DFT results

Q: What does r2SCAN give for Ca3Al2Ge3O12 (C2)?
A: The m*_DOS,e is 0.43 m0, the DOS effective mass md* for holes is 5.76 m0, the minimum CB to CB+1 separation ΔE_min around the CBM is 2.12 eV, the lightest principal electron mass is 0.42 m0, the largest principal value of the conduction-band effective mass tensor is 0.45 m0 and the energy of the lowest opposite-spin conduction state above the conduction band minimum is 0.00 eV.

Q: What does r2SCAN give for Ag2ZnSiO4 (Pc)?
A: The m*_DOS,e is 0.35 m0, the DOS effective mass md* for holes is 12.73 m0, the minimum CB to CB+1 separation ΔE_min around the CBM is 3.27 eV, the lightest principal electron mass is 0.31 m0, the largest principal value of the conduction-band effective mass tensor is 0.42 m0 and the energy of the lowest opposite-spin conduction state above the conduction band minimum is 0.00 eV.

Task: estimate the a calculation of effective masses (r2SCAN on HSE06+D3's structure, without spin-orbit coupling) result for AlTeBr (Pbca).
Answer: m*_DOS,e 2.47 m0, DOS effective mass md* for holes 2.95 m0, average effective mass of holes 1.82 m0, minimum CB to CB+1 separation ΔE_min around the CBM 0.00 eV, lightest principal electron mass 0.50 m0 and largest principal value of the conduction-band effective mass tensor 1.66 m0

Task: estimate the r2SCAN+rVV10, without spin-orbit coupling, at 300 K result for KAu (Fm-3m).
Answer: m*_DOS,e 0.99 m0 and DOS effective mass md* for holes 19.95 m0